First-principles data

individual Ru adatom on a bare (-111)-oriented monoclinic HfO2 substrate, non-reacted adsorption configuration; PBEsol (remark: the same calculation in r2SCAN+rVV10 missed its lab check; rests on an intact structure that is metastable against reacting with the surface); adsorption energy relative to the isolated gas-phase atom (positive = exothermic) 3.39 eV
single Ta adatom on α-cristobalite SiO2(101) with 4.9 F per nm², non-reacted adsorption configuration; r2SCAN+rVV10 (remark: this method missed its lab check; rests on an intact structure that is metastable against reacting with the surface); adsorption energy relative to the isolated gas-phase atom (positive = exothermic) 0.23 eV